BaSr2Zr2PbO9 (P3m1) by HSE06 hybrid DFT (remark: doubtful: the cell and its end members may not have kept one structure) => energy of mixing from Ba3Zr2PbO9 and Sr3Zr2PbO9 in the P-3m1 structure 0.371 meV/atom